cubic diindium trioxide, F-Mo pair (F_i–Mo_In), charge 0, spin 1, on the In site with 6 O at a mean 2.19 Å, about C1 symmetry, nucleus: In with 6 O at 2.17 to 2.22 Å, 3.39 Å from the atom with the most spin by DD-PBE0 on HSE06 geometries => quadrupolar coupling constant CQ of ¹¹⁵In 165 MHz, local spin population from Voronoi analysis 0.009 electrons
aqueous cleavage of the Si-O bond of Si-OH at a corner of the cube Si8O12, whose other corners bear H (a cluster model of SiO2) by OH⁻, microsolvated by 3 extra waters, 1 mol/L etchant, associative route by PBE0-D3(BJ)/SMD//B3LYP-D4 (remark: this method missed its lab check; the change with temperature is unreliable) => log10 k (Eyring, per bond, k in s⁻¹, 80 °C, 1 M etchant) 2.5
O₂Si≡Si• centre near the SiO2/Si(110) interface, 1.4 Å into the amorphous SiO2 from interface 1, total charge 0, reaction: Si-H + NH3 → Si-NH2 + H2 by r2SCAN+rVV10 + transition-state theory with a kT/h prefactor (remark: one path at one site in one model; an end point may not be fully relaxed; more than one step, with one saddle converged; not checked against measurements) => common logarithm of the zero-point-corrected back-reaction rate in s⁻¹ at 125 °C -13.8, common logarithm of the zero-point-corrected back-reaction rate in s⁻¹ at 400 °C -2.7
α-quartz silicon(IV) oxide (P3_221), S-Hf pair (S_O–Hf_Si), q = 0 by r²SCAN => net Bader charge of one silicon atom located 3.5 Å from the centre of the defect 3.22 e, net Bader charge of one oxygen atom located 3.5 Å from the centre of the defect -1.61 e, average Bader charge of 2 O atoms 3.8 Å from the defect center -1.62 e, net Bader charge of one silicon atom located 3.8 Å from the centre of the defect 3.23 e, net Bader charge of one silicon atom located 3.9 Å from the centre of the defect 3.22 e, average Bader charge of 2 O atoms 3.9 Å from the defect center -1.62 e